Simulation summary

Within ωB97X-D3(BJ), the gas-phase reaction CoCp(CO) + Si(CH3)(OSiH3)3 → Co(Si(OSiH3)3)(CH3)Cp(CO) (second reactant: a molecular model of a methyl; surface modeled: a low-k organosilicate) (remark: a species has a lower, rearranged form; a species is a high-lying singlet, not what would really form) is found to have a Hirshfeld partial charge on Co in the reaction product of 0.02 e.